Formula & Case & Method & Remark & Base-10 logarithm of the reaction probability per incident gas molecule at 300 °C, if not blocked by the layer \\
\hline
reaction IrCp(CO)2* → IrCp(CO)* + CO* on Ir(111) precovered with 1.2 (Cp) per nm² & slab area 1.61 × 10⁻¹⁴ cm² per cell & harmonic transition-state theory on rev-vdW-DF2 & this method missed its lab check on clean surfaces' barriers; may be too fast, as any rise to the separated fragments isn't counted & 0.0 \\
reaction Cu(dmap)2(a) → Cu(CH₃N(CH₃)CH₂C(CH₃)O)(dmap)(a) + H(a) on Al-terminated θ-CuAl₂(001) predosed with 2.7 CH₃CH(CH₂)CH₃ per nm² & 1.83 nm² cell, dmap: 1-dimethylamino-2-propoxide & harmonic transition-state theory on optB88-vdW//rev-vdW-DF2 & the same calculation in rev-vdW-DF2 missed its lab check on clean surfaces' barriers; the surface itself rearranges; the search may have missed a lower arrangement of the layer; any barrier to entering the layer is left out; may be too fast, as any rise to the separated fragments isn't counted & 0.0 \\
the reaction BH3* → BH2* + H* on Rh(211) precovered with 5.6 Cl per nm² & 1.07 nm² cell & harmonic transition-state theory on r2SCAN+rVV10//rev-vdW-DF2 & the same calculation in rev-vdW-DF2 missed its lab check on clean surfaces' barriers; any barrier to entering the layer is left out; the slab's lower magnetic state isn't used & 0.0 \\
the reaction MoOCl4* → MoOCl3* + Cl* on Mo(321) precovered with 7.2 Cl per nm² & 1.11 nm² cell & harmonic transition-state theory on optB88-vdW//rev-vdW-DF2 & the same calculation in rev-vdW-DF2 missed its lab check on clean surfaces' barriers; the saddle has no imaginary mode on a rigid slab; the layer rearranges into a higher form than its reference, and a lower one may exist; any barrier to entering the layer is left out; may be too fast, as any rise to the separated fragments isn't counted & 0.0 \\
Br transfer to the surface (MoBr₄* → MoBr₃* + Br*) on the Si-terminated Mo₃Si(110) slab with a preadsorbed I layer of 5.9 atoms nm⁻² & slab area 1.35 × 10⁻¹⁴ cm² per cell & harmonic transition-state theory on RPBE//rev-vdW-DF2 & any barrier to entering the layer is left out; may be too fast, as any rise to the separated fragments isn't counted & -20.1 \\
the reaction MoO2Br2* → MoO2Br* + Br* on Si-terminated tetragonal MoSi2(112) precovered with 6.5 CH3 per nm² & 1.24 nm² cell & harmonic transition-state theory on optB88-vdW//rev-vdW-DF2 & the same calculation in rev-vdW-DF2 missed its lab check on clean surfaces' barriers; the layer has a lower arrangement that the search missed; the saddle has no imaginary mode on a rigid slab; the surface itself rearranges; the layer rearranges into a higher form than its reference, and a lower one may exist; may include a further rebuilding of the surface; may be too fast, as any rise to the separated fragments isn't counted & 0.0 \\
H loss from adsorbed CH₃OH to give CH₂OH* and H* on Ru(0001) after preadsorption of 1.3 C5H5 per nm² & slab area 1.59 × 10⁻¹⁴ cm² per cell & harmonic transition-state theory on rev-vdW-DF2 & this method missed its lab check on clean surfaces' barriers; any barrier to entering the layer is left out & -3.4 \\
reaction SiH3N(CH3)2* → N(CH3)2* + SiH3* on Si-terminated CoSi2(111) precovered with 2.7 Me-amd per nm² & 1.49 nm² cell, Me-amd: N,N'-dimethylacetamidinate & harmonic transition-state theory on optB88-vdW//rev-vdW-DF2 & the same calculation in rev-vdW-DF2 missed its lab check on clean surfaces' barriers; the layer has a lower arrangement that the search missed; the layer rearranges into a higher form than its reference, and a lower one may exist; only an estimate, as no saddle converged; may be too fast, as any rise to the separated fragments isn't counted & -12.2 \\